formula	system	functional	interatomic distance d(Zn-F) [angstrom]	interatomic distance d(Zn-O) [angstrom]	F–Zn–O interatomic angle [deg]
gaseous ZnF(OH)	name: fluoro(hydroxo)zinc	ωB97X-D3(BJ)	1.744	1.762	176